Simulation summary

Within LDA, full-Heusler ScAu2Al is found to have a bulk modulus B of 143 GPa.
Sr15SiO16 in #160 was studied in HSE06, where its calculated energy band gap equals 2.21 eV.
Ta5V16S40 in #6 was studied in r²SCAN, where its crystallographic density Dx equals 4.30 g/cm3, its decomposition energy (negative if stable) equals 12 meV/atom and its cohesive energy Ec equals 4.93 eV per atom.
Within r2SCAN+rVV10, Ca2Ir in #225 is found to have a G-modulus of 22 GPa and an E of 57 GPa.
Within r²SCAN, Hf5Ga2B8 in #187 is found to have a bulk modulus B of 193 GPa.
SrRh in Cmcm was studied in r²SCAN, where its formation energy equals -0.24 eV per atom.
Within r²SCAN, CaMgO2 in #62 is found to have a V/N of 11.8 Å³ per atom.
Within r²SCAN, Pt3In in I4/mmm (no spin) is found to have a formation energy of -0.36 eV per atom.
Within r2SCAN+U, the (0001) surface plane of hexagonal ZnTiO3 (on: cation) is found to have a cation-site CO adsorption energy of -0.44 eV, a cation-site H2O adsorption energy of -0.82 eV and a CO adsorption energy minus H2O adsorption energy on a metal/metalloid cation of 0.39 eV.
Zn2P2S6 in #2 was studied in HSE06, where its formation energy equals -0.52 eV per atom.
In4SiTe3Se in #205 was studied in HSE06, where its calculated energy band gap equals 1.55 eV.
HfFe2Si2 in #139 was studied in r²SCAN, where its G-modulus equals 78 GPa and its E equals 203 GPa.
Within derived from HSE06, and from the study of self-trapping (r2SCAN+rVV10, with the carrier's self-interaction removed), RbSbO3 in P6322 is found to have a calculated energy gap minus the level depth of the self-trapped hole polaron of 1.79 eV.
GaSbO4 in P21212 was studied in r2SCAN+rVV10, where its electron DOS mass equals 0.25 m_0, its hole DOS mass equals 9.80 m_0, its smallest vertical gap to the next band up among states near the conduction band edge equals 4.13 eV, its electron effective mass in the lightest direction equals 0.24 m_0, its heaviest principal electron mass equals 0.26 m_0 and its splitting between the spin-up and spin-down conduction band minima equals 0.00 eV.
SrNiO3 in #62 was studied in r2SCAN+rVV10, where its V/N equals 11.8 Å³ per atom.
Within HSE06, BaSrGaTaO6 in #216 is found to have a calculated lowest direct bandgap of 5.55 eV and a calculated band gap including spin-orbit coupling of 5.45 eV.
Within r²SCAN, Co16Si7BP8 in #1 (slab: large) (remark: +0.11 eV on another face) is found to have a ΔEad(H2O) − ΔEad(NH3) from DFT with r²SCAN of 0.47 eV.
Within r²SCAN, CaZnOS in P63mc is found to have a crystallographic density Dx of 3.70 g/cm3, a decomposition energy (negative if stable) of 8 meV/atom and a cohesive energy Ec of 4.42 eV per atom. Experimentally, it has a density of 3.66 g/cm³ (hexagonal, calculated from lattice parameters).
rhombohedral Hg (no spin) was studied in r2SCAN+rVV10, where its crystallographic density Dx equals 13.37 g/cm3, its cohesive energy Ec equals 0.74 eV per atom and its total density of states (TDOS) at EF equals 0.293 per eV per atom. In experiments on Hg (solid, R-3m), the density is 14.193 g/cm³ (solid at melting point) and the cohesive energy is 62 kJ/mol, or 0.643 eV per atom (sublimation energy).
Fe2AlSi in Fm-3m was studied in r²SCAN, where its G-modulus equals 144 GPa and its E equals 360 GPa.
Interstitial silver (Ag_i) in m-ZrO2 was studied in r2SCAN, against HSE06's band edges, where its position of the defect's donor level below E_CBM equals 0.73 eV, its trap depth of the deepest defect level, relative to the nearest band edge equals 1.68 eV and its acceptor transition level relative to the valence band maximum equals 4.47 eV.
MoSi2O7 in #46 was studied in r2SCAN+U, where its bulk modulus B equals 18 GPa.
IrCuBe4 in F-43m was studied in r²SCAN, where its bulk modulus B equals 190 GPa.
Within r²SCAN, KTi10O2N9 in #166 is found to have a net magnetization of 0.00 μ_B/atom.